Calculated properties

We ran DFT-r2SCAN on a Ga atom (bonded to 5 O; 3.73 Å from the defect) at an O vacancy holding one H (charge +1; as H on metal; the missing O was bonded to 1 In and 3 Zn; nearest metals Zn at 1.9 Å, Zn at 1.9 Å, Zn at 2.3 Å, In at 2.4 Å and Ga at 3.6 Å) in a-InGaZnO₄ obtained at a quenching rate of 270 K ps⁻¹ (remark: not checked against measurements; a learned potential made the glass; without the cell's charged background, about 0.2 eV higher per unit of positive charge; with the core hole its sign may differ) and found that its Ga 1s BE shift (initial state only) vs. mean Ga BE of the defect-free film is -0.13 eV and its initial-state Ga 1s core-level binding energy shift relative to the same atom in the defect-free structure is 0.16 eV.